Computed values

Mg2HgSn3I12 (P-1) by HSE06 hybrid DFT => total magnetic moment per atom 0.00 Bohr magnetons per atom
MgPS3F (R-3) by r2SCAN+rVV10 => total magnetic moment per atom 0.00 Bohr magnetons per atom
CsLiNi12Sb2O18 (Cm) by r2SCAN+U => total magnetic moment per atom 0.00 Bohr magnetons per atom
MgAu2P2S6 (C2/m) by r2SCANh => total magnetic moment per atom 0.00 Bohr magnetons per atom
CsPb14GdS16 (P4/mmm) by r2SCAN+rVV10 (remark: the magnetic order is undecided) => total magnetic moment per atom 0.22 Bohr magnetons per atom
BaZn3Al2 (Cmcm) by r2SCAN meta-GGA => total magnetic moment per atom 0.00 Bohr magnetons per atom
InAl3Sb4 (I-42m) by HSE06+D3 => total magnetic moment per atom 0.00 Bohr magnetons per atom
Ta4V3B4C4 (Immm) by DFT (PBEsol) => total magnetic moment per atom 0.00 Bohr magnetons per atom
MnGaN2 (P-4m2) by r2SCAN meta-GGA => total magnetic moment per atom 1.00 Bohr magnetons per atom
Ba4Zr15N20 (P-1) by r2SCAN meta-GGA => total magnetic moment per atom 0.00 Bohr magnetons per atom
RbGdHfO4 (P-421m) by r2SCAN meta-GGA (remark: the magnetic order is undecided) => total magnetic moment per atom 0.00 Bohr magnetons per atom
Zn2TiSnN4 (Pmn21) by r2SCAN meta-GGA => total magnetic moment per atom 0.00 Bohr magnetons per atom